orthorhombic CsBeCrSe3 [No. 63] | r2SCAN+rVV10 | valence-band separation E_v1 − E_v2 within the VBM spin channel 0.01 eV
monoclinic Cs2Rh2NpS6 [No. 12] | r2SCAN+rVV10 | valence-band separation E_v1 − E_v2 within the VBM spin channel 0.09 eV